First-principles data

ZrVP in I4/mmm by DFT (r2SCAN) -> E_f -1.22 eV atom⁻¹
Ti6BSi2 in P-62m by OFR2 -> E_f -0.68 eV atom⁻¹
MgBi2F8 in C2/m by rVV10 -> E_f -2.86 eV atom⁻¹
YTiNb2Ge2 in P4mm by BEEF-vdW -> E_f -0.50 eV atom⁻¹
AuAlS2 in Pccm by r2SCAN+D3(BJ) -> E_f -0.85 eV atom⁻¹
CuGeSb in P213 by PBEsol+D3(BJ) -> E_f 0.11 eV atom⁻¹
MoWSi4 in Cmmm by optB86b-vdW -> E_f -0.40 eV atom⁻¹
Lu3Zr in Pm-3m by DFT-LDA -> E_f 0.05 eV atom⁻¹